Calculated properties

Formula  Symmetry  Case  Functional  Closest C-Ir contact [angstrom]
Ir  No. 225  pair of substitutional titanium (replacing iridium) and interstitial carbon atoms, supercell of 108 sites, pair distance 4.31 Å, 1 shared host neighbour, C with 6 neighbouring Ir  r2SCAN  2.03